Calculated properties

Li4IrO5 (space group I4/m) by r2SCAN meta-GGA -> formation enthalpy -1.6 eV atom⁻¹
Sc3BC3 (space group P4/mmm), (110)-oriented surface, film thickness 9.3 Å by r2SCAN+rVV10 -> average DOS within approximately ±0.2 eV of the Fermi level 0.166 states/eV per atom
Hf2TaSe3Te3 (space group P3m1), neutral Te_{i}, 36-atom simulation cell by r2SCAN+D3(BJ) (remark: doubtful: a reported test of magnetic order or of stability may not show what is said of it) -> average DOS within approximately ±0.4 eV of the Fermi level 0.274 states/eV per atom
Pb2TiNbO6 (space group Fm-3m), Bi substituting for Pb, 1 in 8 by r2SCAN meta-GGA -> average DOS within approximately ±0.4 eV of the Fermi level 0.350 states/eV per atom
RbRuF6, (11-20)-oriented slab, t ≈ 8 Å, outermost F atoms replaced with Cl by HSE06 hybrid DFT -> ionization potential (IP) 8.6 eV
CsRbHCl (space group R3m), neutral Cs_{i}, 28-atom simulation cell by optB88-vdW -> net spin magnetic moment per cell 1 μ_B, largest local magnetic moment (spin contribution) 0.251 μ_B
Ti5Ru4Rh (space group P4/mmm) by r2SCAN meta-GGA -> formation enthalpy -0.8 eV atom⁻¹
BaGeOsO6 (space group P312), (11-20)-oriented surface, film thickness 5.2 Å by r2SCAN+rVV10 -> electron affinity (EA) 3.7 eV
ordered Hf0.5Ti0.5I3 (space group P-31m), neutral V_{I}, 24-atom simulation cell by r2SCAN+rVV10 -> average outward movement of the atoms coordinating the defect site 0.381 Å, maximum host-atom displacement 0.477 Å
Rb2CaMgBi2 (space group P-4m2), neutral Rb-on-Ca antisite, 24-atom cell by SCAN+rVV10 -> theoretical width of the largest electronic gap close to E_F 0.283 eV, theoretical energy separation between the highest filled and lowest empty states 0.000 eV
Ra2YMoO6 (space group Fm-3m) by r2SCAN meta-GGA -> atomic volume 15 Å^3/atom
W2NiP3 (space group C2/m), (100)-oriented surface, film thickness 18.2 Å by HSE06 hybrid DFT -> average DOS within approximately ±0.2 eV of the Fermi level 0.336 states/eV per atom
Rh2AgAu3Zn6 (space group I4mm) by HSE03 -> theoretical electronic band gap 0.0 eV
WCoGe (space group P-62m), (10-10)-oriented surface, film thickness 5.2 Å by r2SCAN meta-GGA -> γ_surf 2.4 J m⁻²
La5In3 (space group I4/mcm), (101)-oriented surface, film thickness 8.3 Å by HISS -> work function Φ 3.2 eV
Ti3Mn5In (space group Imm2) by r2SCAN meta-GGA -> average DOS within approximately ±0.4 eV of the Fermi level 0.808 states/eV per atom
OsOCl2 (space group Immm), 2D slab, layer number N = 1 by r2SCAN+D3(BJ) -> average DOS within approximately ±0.2 eV of the Fermi level 0.215 states/eV per atom
La8N2P4BiSb (space group Amm2) by DFT (PBEsol) -> average DOS within approximately ±0.4 eV of the Fermi level 0.222 states/eV per atom, energy relative to the composition-weighted average of La4NP2Bi and La4NP2Sb in their Cmcm forms 0.305 meV per atom
Sc4CS3 (space group I4/mmm), (100)-oriented surface, film thickness 10.1 Å by HSE06 hybrid DFT -> average DOS within approximately ±0.2 eV of the Fermi level 0.273 states/eV per atom
SnPb2CdTe4 (space group P2/m) by DFT (PBEsol) -> average nearest-neighbor distance around Pb (CN = 6) 3.205 Å, average nearest-neighbor distance around Sn (CN = 6) 3.105 Å
CoIrIn4 (space group I422) by DFT-LDA -> average DOS within approximately ±0.4 eV of the Fermi level 0.757 states/eV per atom
W2Mo4RuIr (space group Pmmm) by HSE06 hybrid DFT -> compression modulus 321 GPa
ordered In0.5Al0.5N (space group Pna21), (010)-oriented surface, film thickness 6.6 Å by HSEsol -> ionization potential (IP) 6.2 eV
LuVO4 (space group C2/c), Re_{Lu}, sublattice concentration 1/4 by HSE06 hybrid DFT -> substitutional energy 8.6 eV